Simulation summary

crystal	system	functional	remark	stable charge state at the a-Hf0.5Zr0.5O2 VBM [e]	charge state of lowest formation energy at the conduction band minimum of amorphous Hf0.5Zr0.5O2 [e]
missing O atom with H added, near the boundary of amorphous Hf0.5Zr0.5O2 on amorphous SiO2	0.3 Å into the amorphous Hf0.5Zr0.5O2 from interface 1	HISS	one site in one model; shallow levels aren't counted; the passivant doesn't stay bonded at the defect; includes a wider rearrangement of the stack; its depth differs with its charge	3	-1